Task: estimate the DFT-r2SCAN result for SrPtXe2F6 [Fm-3m].
Answer: average volume per atom 19 A^3/atom

Q: What does r2SCAN+rVV10 give for rock-salt ZrS [Fm-3m]?
A: The E_form is -1.6 eV/atom.

Q: What does r2SCAN+U give for K6Lu5VO12 [R3m, no. 160]?
A: The density is 6.17 g/cm3 and the decomposition energy ΔEd (compound minus competing phases) is 60 meV per atom.

Task: estimate the DFT-r2SCAN result for TaNiOs2 [Ama2].
Answer: net magnetic moment μ 0.0 μB/atom